When GeSiO<sub>4</sub> [P-3m1, No. 164] (at p = 4 GPa) is calculated with DFT-PBE (remark: doubtful), the m<sub>h</sub>* (harmonic average over directions) is 1.931 m_e.
When CsCl-type rhodium aluminide is calculated with MS2, the V/N is 13.1 A^3/atom.